Simulation summary

At the hybrid DFT (HSE06) level, Zn substituting for Ga (site 4 of 4) in ScGa4Al3N8 [Cm] (1 in 8) shows a calculated energy separation between the highest filled and lowest empty states of 0.000 eV.